Simulation summary

Q: What does PBEsol+D3(BJ)-ATM give for MgB2GeN4 (space group I-42m, no. 121) (external pressure of 16 GPa)?
A: The lowest Γ-point phonon frequency excluding acoustic modes (imaginary reported as negative) is 327.9 cm^-1, the average high-frequency dielectric constant is 5.285, the long-wavelength index of refraction (isotropic average) is 2.299 and the birefringence Δn (n_e − n_o) is 0.104.

Task: estimate the r2SCAN result for Ga2TaAsO8 (space group Cmmm, no. 65) ((010) biaxial strain, ε = -2.4%).
Answer: lowest Γ-point phonon frequency excluding acoustic modes (imaginary reported as negative) -93.05 cm^-1, average high-frequency dielectric constant 4.361 and long-wavelength index of refraction (isotropic average) 2.088

Task: estimate the MACE-MPA-0 (machine-learned potential) result for WRuNi2 (space group I4/mmm, no. 139).
Answer: lowest Γ-point phonon frequency excluding acoustic modes (imaginary reported as negative) 113.3 cm^-1

Q: What does HSE12+SOC give for Na3TeF (space group Pm-3m) (-2.4% biaxial strain in the (001) plane)?
A: The lowest Γ-point phonon frequency excluding acoustic modes (imaginary reported as negative) is 111.8 cm^-1.

Q: What does LDA give for AgCuZnGeS4 (space group I-4, no. 82)?
A: The lowest Γ-point phonon frequency excluding acoustic modes (imaginary reported as negative) is 61.98 cm^-1.

Q: What does PBEsol give for HfTaNbAl9 (space group Fmm2)?
A: The lowest Γ-point phonon frequency excluding acoustic modes (imaginary reported as negative) is 100.9 cm^-1, the electron-phonon coupling strength λ is 0.160 and the mean free path l_e of conduction electrons at room temperature is 15.19 nm.

Q: What does HSE06 give for MgHfIrAl (space group F-43m, no. 216)?
A: The lowest Γ-point phonon frequency excluding acoustic modes (imaginary reported as negative) is 118.1 cm^-1.

Q: What does SOGGA give for MgLa2Y (space group P4mm, no. 99) ((001) biaxial strain, ε = -0.8%)?
A: The lowest Γ-point phonon frequency excluding acoustic modes (imaginary reported as negative) is 68.65 cm^-1.

Q: What does PET-OMat-S (machine-learned potential) give for K2PtS2 (space group Cmc21, no. 36)?
A: The lowest Γ-point phonon frequency excluding acoustic modes (imaginary reported as negative) is 17.92 cm^-1.

Task: estimate the PBEsol result for In8PAs7 (space group R3m).
Answer: lowest Γ-point phonon frequency excluding acoustic modes (imaginary reported as negative) 22.18 cm^-1, isotropic average of the lattice thermal conductivity tensor at room temperature 17.94 W/m·K, basal-plane (⊥ c) lattice thermal conductivity at room temperature 18.23 W/m·K, c-axis κ_lat at room temperature 17.37 W/m·K and average lattice thermal conductivity of the isotopically pure crystal at room temperature 17.97 W/m·K

Task: estimate the r2SCAN result for sodium aluminum dioxide (NaAlO2) (space group I-42d, no. 122).
Answer: lowest Γ-point phonon frequency excluding acoustic modes (imaginary reported as negative) 144.9 cm^-1, average high-frequency dielectric constant 2.522, long-wavelength index of refraction (isotropic average) 1.588 and birefringence Δn (n_e − n_o) 0.026
In the lab, NaAlO2 (Pna21) shows a refractive index of 1.566 (at 589 nm).

Q: What does PET-OMat-S (machine-learned potential) give for Pd2AgSn2 (space group P3m1, no. 156)?
A: The lowest Γ-point phonon frequency excluding acoustic modes (imaginary reported as negative) is 73.63 cm^-1.

Q: What does PBEsol give for MnAu4 (space group I4/m, no. 87)?
A: The lowest Γ-point phonon frequency excluding acoustic modes (imaginary reported as negative) is 68.90 cm^-1.

Q: What does LDA give for Pb3SnSeTe3 (space group P4/mmm, no. 123) ((001) biaxial strain, ε = +1%)?
A: The lowest Γ-point phonon frequency excluding acoustic modes (imaginary reported as negative) is -34.63 cm^-1.

Q: What does r2SCAN give for FrAuS (space group Cmcm)?
A: The lowest Γ-point phonon frequency excluding acoustic modes (imaginary reported as negative) is 24.46 cm^-1, the average high-frequency dielectric constant is 4.151 and the long-wavelength index of refraction (isotropic average) is 2.037.

Q: What does PET-OMat-S (machine-learned potential) give for Ba2CoAl (space group R3m) (on the lattice of Ba2CoGa)?
A: The lowest Γ-point phonon frequency excluding acoustic modes (imaginary reported as negative) is 41.94 cm^-1.